r2SCAN + defect scattering theory predicts that an oxygen interstitial in cubic Al2Ca (#227) (remark: not checked against measurements) has a Δρ_0/c in the dilute limit of 12.0 μΩ cm per at.%.
HSE06 on r2SCAN+rVV10 geometries predicts that a 3-layer stack of GaSe in AbbA CaaC AbbA stacking (sites lettered from the bottom, anions in capitals) (remark: not checked against measurements) has a difference in mean electrostatic potential at the atomic sites (layer 2 minus layer 1, counted from the bottom) of 23.6 mV and a difference in mean electrostatic potential at the atomic sites (layer 3 minus layer 2, counted from the bottom) of -23.6 mV.
r2SCAN + Boltzmann transport with a constant relaxation time predicts that orthorhombic LuNiC2 (#38) (r2SCAN structure, axes a < b < c) (remark: this method missed its lab check on Hall coefficients for a constant mean free path; the lattice has imaginary phonons at 295 K in one or more functionals; a component's sign depends on the scattering that is assumed; so anisotropic that a polycrystal's value can lie far from the mean) has an initial slope dρ_H/dB of the ordinary Hall resistivity for B ∥ a at 295 K (negative if electron-like) of 37.0 ×10⁻¹⁰ m³/C, a 295 K ordinary Hall coeff. (low field, B along b, − for electrons, + for holes) of 0.200 ×10⁻¹⁰ m³/C, an ordinary Hall coefficient R_0 in the low-field limit (T = 295 K, H ∥ c, negative for electrons) of 1.12 ×10⁻¹⁰ m³/C and an ordinary R_H at 295 K (low-field limit, directional average, negative if electron-like) of 12.8 ×10⁻¹⁰ m³/C.
r2SCAN+rVV10 predicts that polar orthorhombic (Pca21) Hf0.5Zr0.5O2 with Ge on 6.25% of the cation sites ((111) film at -1% biaxial strain, one quasi-random Hf15Zr15Ge2O64 cell, uniform polarization reversal with the polar and spacer layers swapping roles) has a volume per cation at the transition state of 33.26 Å3 and a computed energy band gap (at the transition state) of 4.65 eV.
PBE0-D3(BJ) on a saddle from the learned potential OrbMol-v2 predicts that the formation of Ti(SiBrF2)Br3 from TiBr4 and SiF2 via gas-phase insertion (remark: not checked against measurements; DFT didn't confirm this saddle) has a saddle-point electronic energy relative to the reactant asymptote on the singlet PES (step 1 of 2) of -17.3 kJ mol⁻¹ and a saddle-point electronic energy relative to the reactant asymptote on the singlet PES (step 2 of 2) of -60.8 kJ mol⁻¹.
GGA-PBEsol gives Ru_4 on clean Ti-terminated TiN(111) (lowest form found, unreacted with the surface) (remark: the same calculation in r2SCAN+rVV10 missed its lab check; includes a change of the slab's own moment; a larger cell may hold a lower, longer shape; the slab's magnetism may be an artefact) a formation energy per metal atom (reference: bulk metal) of 0.40 eV, a per-atom atomisation energy of the adsorbed cluster into gas-phase atoms, leaving the clean slab of 7.37 eV and a fragmentation energy into adsorbed clusters of 2 and 2 atoms of -0.02 eV.
r²SCAN gives rhombohedral ScRh3Si7 (#167) (r2SCAN structure) a Sharvin conductance per unit area through the (0001) plane of 0.0773 ×10¹⁵ S/m², a Sharvin conductance per unit area through the (10-10) plane of 0.135 ×10¹⁵ S/m², a Sharvin conductance per unit area through the (11-20) plane of 0.133 ×10¹⁵ S/m² and a Sharvin conductance per unit area through the (10-11) plane of 0.132 ×10¹⁵ S/m².
HSE06 predicts that interstitial Ta in monoclinic HfO2 (P21/c) (remark: a lower state may be missing; this method missed its lab check) has a highest thermodynamically stable charge state of 5 e and a lowest stable charge state q of -1 e.
r2SCAN+rVV10 gives Si(OEt)4 adsorbed on α-quartz SiO2(0001) with 9.7 geminal silanols per nm² (coverage 0.70 per nm², intact) an adsorbate charge state from Bader charge analysis (net charge, electron gain negative) of 0.06 e and a shift in the local vacuum level above the surface upon adsorption of -0.87 eV.
HSE06 predicts that near-interfacial H_i defect in an a-HfO2/a-InGa3Zn2O8 stack (3.3 Å into the amorphous InGa3Zn2O8 from interface 2, bonded to 1 O at charge +1, bonded to 1 O at charge -1) (remark: one site in one model; the H stays a proton, with its electrons on the stack's own atoms; a charge may be bound only by the small cell) has a net spin moment, q = 0 of 1 μB, a closest-neighbor bond length of the H atom, to O, charge state 0 of 0.975 Å, an IAO charge of the H atom, charge state 0 of 0.37 e and a largest Hirshfeld atomic magnetic moment, on Zn, in charge state 0 of 0.20 μB.
r2SCAN+rVV10 gives a shorted thin-film capacitor of wurtzite-structured Al0.67Sc0.33N(0001) with Hf-terminated HfN(111) as top and bottom electrodes (8 cation planes thick, ordered alloy with zigzag chains of the rarer cation, rock-salt HfN strained to fit the film, abrupt single-domain model) (remark: the same calculation in HSE06 missed its lab check; a band edge is near the Fermi level in r2SCAN+rVV10, so carriers may spill into the film) an electron barrier height for polarization directed away from the interface of 0.69 eV, a φ_Bn at the interface where P points from the film into the electrode of 0.24 eV, a hole barrier height for polarization directed away from the interface of 2.49 eV and a depth of the valence-band maximum below the electrode Fermi level (P toward the interface) of 2.95 eV.
RPBE predicts that fcc Cu(111) leads across roughly 10 Å of liquid-quenched Ti3SiN4 (the lowest in energy of 3 small samples, listed from the bottom up, close-packed rows parallel, the two leads aligned) (remark: the same calculation in r2SCAN missed its lab check; a learned potential made the glass) has a W_sep,rigid at the weakest cut of 1.33 J m⁻², a relaxed W_sep, weakest rigid-cut plane of 0.75 J m⁻², an unrelaxed separation work between the underlying Cu and the Ti3SiN4 of 2.02 J m⁻² and an unrelaxed work of separation of the Ti3SiN4/upper Cu interface of 1.33 J m⁻².
r2SCAN+rVV10//rev-vdW-DF2 predicts that surface-bound CO on the mixed Co/Si-terminated (110) plane of CoSi2 (1.21 nm² cell) (remark: not checked against measurements) has an average binding energy per adsorbate at 9.9 per nm², with negative meaning bound of -1.50 eV and an average binding energy per adsorbate at 10.7 per nm², with negative meaning bound of -1.37 eV.
RPBE//rev-vdW-DF2 predicts that surface-bound CO on the (111) facet of iridium (1.03 nm² cell) has an average binding energy per adsorbate at 1.0 per nm², with negative meaning bound of -1.80 eV, an average binding energy per adsorbate at 3.9 per nm², with negative meaning bound of -1.79 eV, an average binding energy per adsorbate at 5.8 per nm², with negative meaning bound of -1.69 eV, an average binding energy per adsorbate at 7.8 per nm², with negative meaning bound of -1.58 eV, an average binding energy per adsorbate at 9.7 per nm², with negative meaning bound of -1.43 eV and an average binding energy per adsorbate at 11.6 per nm², with negative meaning bound of -1.23 eV.
r2SCAN + Kubo-Greenwood on PBEsol geometries gives Pt2Si as a non-crystalline solid (melt-quenched, atoms at rest) (remark: this method missed its lab check on glasses; even the perfect host changes shape in PBEsol, so it may not keep this structure; a learned potential made the glass) a residual (temperature-independent) part of the resistivity of 157 uOhm cm.
harmonic transition-state theory on rev-vdW-DF2 gives the reaction SiHCH3* → SiCH3* + H* on Co(0001) (remark: this method missed its lab check on barriers) a log10 of the forward rate coefficient in s⁻¹ at 200 °C of 12.8, a log10 of the forward rate coefficient in s⁻¹ at 300 °C of 12.8, a log10 of the forward rate coefficient in s⁻¹ at 400 °C of 12.8 and a log10 k_b (s⁻¹ per site, unit coverages) at 300 °C of 11.2.
HISS predicts that a sulfur atom occupying a silicon lattice site in 4H-silicon carbide (on the quasi-cubic site of Si, net spin 1 μB at charge +1 and 0 μB at charge 0) (remark: the same atoms are lower as another defect; from an extrapolated curve; such barriers missed their lab check, and real ones can be far lower) has a classical e⁻ capture barrier (CCD curve crossing, q_initial = +1) of 0.26 eV.
r²SCAN predicts that La-substituted wurtzite Al0.67Sc0.33N (8.33% cation-site substitution) ((0001) film at 0% biaxial strain, one quasi-random Al28Sc16La4N48 cell) (remark: the same calculation in r2SCAN+rVV10 missed its lab check) has a square of the thickness-mode electromechanical coupling factor k_t of 15.9 %.
HSE06 gives interstitial H near the interface of HfO2/SiO2 on Si(001) (6.5 Å into the Si from interface 1, the upper (001) face of Si against SiO2, bonded to 2 Si at charge +1, bonded to 1 Si at charge -1) (remark: one site in one model; a metastable level; its depth differs with its charge; this method missed its lab check) a (+1/0) charge transition level above the Si VBM of 0.90 eV, a CTL (+1/0) depth below the Si CBM of 0.22 eV, a (+1/0) charge transition level above the VBM of amorphous SiO2 of 4.87 eV, a trap depth below the conduction band of amorphous SiO2, +1/0 transition of 2.60 eV, a (+1/0) charge transition level above the VBM of amorphous HfO2 of 4.11 eV and a trap depth below the conduction band of amorphous HfO2, +1/0 transition of 1.44 eV.
PBEsol + Boltzmann transport with a constant mean free path gives hexagonal ZrNiAl (#189) (r2SCAN structure) (remark: the same calculation in r2SCAN missed its lab check; so anisotropic that a polycrystal's value can lie far from the mean) an initial slope dρ_H/dB of the ordinary Hall resistivity for B ∥ a at 295 K (negative if electron-like) of -1.02 ×10⁻¹⁰ m³/C, an ordinary Hall coefficient R_0 in the low-field limit (T = 295 K, H ∥ c, negative for electrons) of 53.0 ×10⁻¹⁰ m³/C and an ordinary R_H at 295 K (low-field limit, directional average, negative if electron-like) of 17.0 ×10⁻¹⁰ m³/C.
unimolecular rate theory on r2SCAN-D4//PBE0-D3(BJ) predicts that gaseous SiBr2Cl2 (10 Pa in 100 Pa of N2) (remark: the same calculation in ωB97M-V missed its lab check on main-group rates) has a log₁₀ k_uni,tot (s⁻¹), upper bound for one-step decomposition at T = 100 °C of -33.7, a log₁₀ k_uni,tot (s⁻¹), upper bound for one-step decomposition at T = 200 °C of -23.4, a log₁₀ k_uni,tot (s⁻¹), upper bound for one-step decomposition at T = 300 °C of -16.8 and a log₁₀ k_uni,tot (s⁻¹), upper bound for one-step decomposition at T = 400 °C of -12.3.
r²SCAN predicts that Co at the Σ13 (510)[001] symmetric tilt grain boundary in fcc Cu (substituting on the most compressed Cu site, one solute atom per 0.98 nm²) (remark: this method missed its lab check) has a solute segregation energy, referenced to a substitutional site in bulk Cu (negative values favour segregation) of 0.09 eV.
rev-vdW-DF2 gives a single O-for-Nb substitution 4.1 Å under the terminating Si plane of NbSi2(10-12) (O relaxes off the site) (remark: this method missed its lab check on pure metals) a formation energy of substitutional O on the Nb site relative to H2O(g) − H2(g) and Nb(s) of 4.01 eV.
HSE06 predicts that a rhenium atom occupying a zirconium lattice site in baddeleyite (zirconia) (net spin 1 μB at charge +2 and 2 μB at charge +1) (remark: such values missed their lab check) has a full width at half maximum of the emission band at 0 K for electron capture at charge +2 of 0.56 eV.
ωB97M-V//ωB97X-D3(BJ) gives the gas-phase dissociation NiCpH⁻ → NiH⁻ + Cp (remark: not checked against measurements; the double hybrid and the other functionals disagree; a ground state's spin is unsure) a 0 K dissociation energy of 3.65 eV.
r2SCAN+rVV10 with HSE06 band edges predicts that a chromium atom occupying a zinc lattice site in zinc-blende ZnTe (remark: spin-orbit coupling matters here, and is left out; less sure for a partly filled d or f shell; this method missed its lab check) has a (+/0) charge transition level above the VBM of 0.41 eV, a (+/0) charge transition level below the CBM of 1.91 eV, a (0/-) charge transition level above the VBM of 1.26 eV and a (0/-) charge transition level below the CBM of 1.06 eV. Experiment gives ZnTe (F-43m) a defect level above the valence band of 1.4 eV (for Cr, acceptor (-/0), substitutional on cation site).
scalar-relativistic LDA gives a two-atom system of uncharged Co and Cs in free space (lowest electronic state found, head-on collision, by centre-of-mass energy) (remark: not checked against measurements) a r_min(E = 1 eV) of 1.784 Å, a r_min(E = 3 eV) of 1.689 Å, a r_min(E = 10 eV) of 1.524 Å, a r_min(E = 30 eV) of 1.323 Å, a r_min(E = 100 eV) of 1.078 Å and a r_min(E = 300 eV) of 0.860 Å.
LDA on r2SCAN geometries gives the (0001) lamella of four cubic-stacked layers in hexagonal magnesium (#194) (both faces together) (remark: not checked against measurements) a planar fault energy of 82.8 mJ/m².
optB86b-vdW predicts that single-layer SnSe2 stacked on polar single-layer In2S3 with the α-In2Se3 structure (1×1 on 1×1 cells, the polar layer strained to fit, the polar layer's dipole away from SnSe2, which lies on its sixfold side) (remark: not checked against measurements) has a valence band maximum of SnSe2 relative to the vacuum level below the polar layer of -4.753 eV, a CBO (SnSe2 CBM minus polar-layer CBM) of 0.417 eV and a conduction band minimum of SnSe2 relative to the vacuum level below the polar layer of -4.009 eV.
transition-state theory on r2SCAN+rVV10 predicts that the reaction [C4H10O3P]H* + Ru(EtCp)2 → [C4H10O3P]Ru(EtCp)* + EtCpH (Ru(EtCp)2 = bis(ethylcyclopentadienyl)ruthenium) at a full inhibitor layer of butylphosphonic acid (bound by BuPO3H2 → PC4H10O3* + ½ H2; 5.7 per nm²) on clean Ru(0001) surface (1.57 nm² cell, gas at 10 Pa) (remark: not checked against measurements; from a constrained structure, not a true saddle; the reference layer relaxed to a lower form; with estimated vibrations) has an activation energy of the reaction from the adsorbed state, from the local Arrhenius slope at 250 °C of 7.36 eV, a base-10 logarithm of the Arrhenius A factor for reaction from the adsorbed precursor state in s⁻¹ at 250 °C of 12.8, a log10 of the surface reaction rate constant relative to the adsorbed state, k in s⁻¹, T = 250 °C of -58.0 and a log10 of the reaction probability at 250 °C of -69.8.
r2SCAN on r2SCAN+rVV10 geometries gives a Si atom (in C4H13NSi2; bonded to N and 3 C) of reacted SiMe3(NHSiMe3) (split into C4H13NSi2 (on Rh) and 2 × CH3 (on Rh)) on bare Rh(111) (coverage 1.01 per nm²) (remark: other products may be lower) an initial-state Bader charge of Si (no core hole) of 2.85 e.
r2SCAN with spin–orbit coupling + Boltzmann transport gives cubic ordered Mg0.5Zn0.5Ag (#225) (remark: the same calculation in r2SCAN missed its lab check) a phonon-limited electron mean free path at 295 K, calculated as ρλ divided by the phonon-limited resistivity of 18.4 nm and a current-weighted electron mean free path at 295 K of 19.2 nm.